zinc-blende SiC (110) surface, 9.3 Å film, hydrogen-capped / PBE+D3(BJ) / surface energy γ relative to the bulk crystal and gas-phase H₂: 0.196 J/m^2
ordered Si₀.₅Ge₀.₅ (001) surface [C2/c], 13.9 Å film, hydrogen-capped / PBEsol / surface energy γ relative to the bulk crystal and gas-phase H₂: 0.536 J/m^2
zinc-blende Sn₀.₅Ge₀.₅ (110) surface, 4.4 Å film, hydrogen-capped / SevenNet-0 (machine-learned potential) / surface energy γ relative to the bulk crystal and gas-phase H₂: 0.197 J/m^2
diamond cubic Si [Fd-3m], (001) surface, 15.0 Å film, hydrogen-capped / PBE / surface energy γ relative to the bulk crystal and gas-phase H₂: 0.471 J/m^2
alpha-Sn (110) surface [Fd3̄m], 4.7 Å film, hydrogen-capped / LDA (remark: doubtful: it includes the strain energy of another functional's geometry) / surface energy γ relative to the bulk crystal and gas-phase H₂: 0.388 J/m^2
ordered Sn₀.₂₅Si₀.₇₅ (101̄0) surface [P3̄m1], 14.0 Å film, hydrogen-capped / PBE / surface energy γ relative to the bulk crystal and gas-phase H₂: 0.063 J/m^2
diamond-cubic Ge [Fd-3m], (110) surface, 4.0 Å film, hydrogen-capped / MACE-MPA-0 (machine-learned potential) / surface energy γ relative to the bulk crystal and gas-phase H₂: 0.284 J/m^2
ordered Sn₀.₂₅Si₀.₂₅Ge₀.₅ (010) surface [Fmm2], 9.9 Å film, hydrogen-capped / PBEsol / surface energy γ relative to the bulk crystal and gas-phase H₂: 0.459 J/m^2
C (111) surface [Fd3̄m], 10.3 Å film, hydrogen-capped / r²SCAN / surface energy γ relative to the bulk crystal and gas-phase H₂: -0.950 J/m^2
SnGe₂ (112̄0) surface [P3̄m1], 8.6 Å film, hydrogen-capped / PBE / surface energy γ relative to the bulk crystal and gas-phase H₂: 0.364 J/m^2